Task: estimate the DFT (PBEsol) result for Sc3Si2 (space group P4/mbm).
Answer: D(E) averaged from about 0.4 eV below to about 0.4 eV above E_F 0.934 states/eV per atom

Q: What does r2SCAN meta-GGA give for a Re_Ta center in TaCo2Al (space group #225) (on 1 of 8 sublattice sites)?
A: The D(E) averaged from about 0.4 eV below to about 0.4 eV above E_F is 0.205 states/eV per atom, the spin polarization near E_F is 95.55 %, the total spin moment per cell is 18 μB and the maximum atom-resolved spin moment is 1.278 μB.

Task: estimate the DFT-LDA result for the (110) surface of AgCu3 (space group P4/mmm) (9.5 Å film).
Answer: D(E) averaged from about 0.2 eV below to about 0.2 eV above E_F 0.243 states/eV per atom

Task: estimate the PBEsol+DMFT result for ScHfRhZn(110) (space group #99) (4.6 Å slab).
Answer: calculated bandgap energy 0.00 eV

Q: What does HSE06 hybrid DFT give for a Ba_Rb center in Cs3RbK2Bi2 (space group #156) (on 1 of 4 sublattice sites) (remark: doubtful: it includes the strain energy of another functional's geometry)?
A: The energy of substitution is -0.18 eV.

Task: estimate the r2SCAN meta-GGA result for an As_Se^0 center in a sheet of AsSeCl (simulation box of 36 atoms).
Answer: maximum atom-resolved spin moment 0.054 μB

Task: estimate the r2SCAN meta-GGA result for an As_Sb center in Zn3SbI3 (space group #6) (on 1 of 4 sublattice sites).
Answer: calculated largest energy gap near the Fermi level 1.589 eV and calculated energy separation between the highest filled and lowest empty states 1.589 eV

Q: What does r²SCAN+D3(BJ) give for the (10-10) surface of Ti2CuAl3 (space group P63/mmc) (8.9 Å film) (remark: doubtful: it includes the strain energy of another functional's geometry)?
A: The E_surf is 2.17 J/m2.

Q: What does DFT-LDA give for the (001) surface of SnGe (space group Pmma) (18.5 Å film, hydrogen-capped)?
A: The work function φ is 4.44 eV.

Task: estimate the HSE06 hybrid DFT result for the (001) surface of Hf4NbN4 (space group I4/m) (9.1 Å film).
Answer: work function φ 2.88 eV

Task: estimate the DFT-LDA result for a Sb_As^0 center in In4PAs2Sb (space group #111) (simulation box of 32 atoms).
Answer: calculated energy separation between the highest filled and lowest empty states 0.027 eV

Task: estimate the WC result for the (10-10) surface of Sc4Ru3Ga (space group R-3m) (6.5 Å film) (remark: doubtful: it includes the strain energy of another functional's geometry).
Answer: E_surf 2.15 J/m2